Simulation summary

| compound | space group | method | E_form [eV/atom] | experimental value |
|---|---|---|---|---|
| AuPtAgO2 | P2/m | r2SCAN | -0.4 | - |
| MoNbBa2O6 | Fm-3m | r2SCAN+U | -3.0 | - |
| In2Li3Se4F | P-421m | r2SCAN | -1.4 | - |
| SnTi9Si2C6 | R3m | r2SCAN | -0.9 | - |
| Pd2CoTe2 | C2 | PBEsol | -0.2 | - |
| Zr2CuN3 | Pnma | r2SCAN | -1.2 | - |
| ordered Ga0.5Al1.5O3 | P-3m1 | r2SCAN | -2.7 | - |
| Pt2TeSe4 | P-1 | r2SCAN+rVV10 | -0.4 | - |
| NiAs-type manganese antimonide | - | r2SCAN | -0.2 | formation enthalpy -27.2 kJ/mol (hexagonal, 298 K) |
| Bi5Ta3 | P4/mmm | r2SCAN+rVV10 | 0.3 | - |
| TiW2O6 | P42/mnm | r2SCAN+U+rVV10 | -2.4 | - |
| AlInSrO4 | Pnma | r2SCAN | -2.7 | - |
| IrPt2O6 | P-3m1 | r2SCAN | -0.6 | - |
| NaMoRe2O6 | P-1 | r2SCAN | -1.8 | - |
| AlAu3O4 | P-1 | r2SCAN | -1.0 | - |
| Sr2MnO3 | Pca21 | r2SCAN | -2.6 | - |